compound & theory & shortest nearest-neighbor distance across the interface [Å] & interface dipole potential [eV] \\
\hline
Im-3m Ta(110) on C2/c SrGa4O7(001) & r2SCAN+rVV10 & 2.07 & 1.64 \\
Pnnm NiSb2(101) on I4/mmm Ba2ZnN2(001) & r2SCAN+rVV10 & 3.53 & 2.92 \\